Calculated properties

## first transition state, in aqueous solution, for Si-C bond cleavage in the low-k SiOCH model cluster Si(OH)3-CH3 by HF2⁻, no further explicit waters, etchant at 1 mol/L, associative path; at this point: Si-F forms
ωB97M-V/SMD//B3LYP-D4 results
Si(central)–C(leaving) Wiberg index: 0.79
IAO charge on the central Si atom: 1.82 e
intrinsic atomic orbital (IAO) charge of the departing carbon: -0.93 e
Wiberg bond index (WBI) for the incipient Si–F bond: 0.17

## second intermediate in the aqueous cleavage of the Si-C bond of SiF3-C(SiH3)3 (a cluster model of SiC or SiCO) by HF2⁻, 3 further explicit waters, etchant at 1 mol/L, associative path; at this point: adduct
ωB97M-V/SMD//B3LYP-D4 results
Si(central)–C(leaving) Wiberg index: 0.60
IAO charge on the central Si atom: 1.90 e
intrinsic atomic orbital (IAO) charge of the departing carbon: -1.43 e